| Compound | Symmetry | Method | Result |
|---|---|---|---|
| Pd$_{2}$CoSe$_{2}$ | Ibam | r2SCAN meta-GGA | volume 16.0 A^3/atom |
| Chevrel-phase Mo$_{3}$S$_{4}$ | - | r2SCAN meta-GGA | formation enthalpy -0.79 eV per atom |